Simulation summary

LDA on r²SCAN+rVV10 geometries gives brookite TiO2(100) (Pbca, free-standing slab, 6 cation layers) (1 O removed from each face of the 28 Å² slab cell with 2 F added for each one, indexed using cell edges of 9.2, 5.4 and 5.1 Å) (remark: not checked against measurements; these methods wrongly put other TiO2 phases below rutile) an energy relative to the bulk rutile (P42/mnm) phase and free HF and H2O at 0 K of 23.7 meV per cation and a parent-crystal energy referenced to the bulk P42/mnm rutile phase of -31.7 meV per cation.